Computed values

* TaRuCo2 in P4/mmm: PBE a 3.740 Å, unit-cell edge length c 3.717 Å, ρ 12.77 g/cm^3, ⟨dNN⟩ 2.637 Å, minimum distance from Co to its nearest neighbors 2.637 Å, distance from Co to its farthest first-shell neighbor 2.645 Å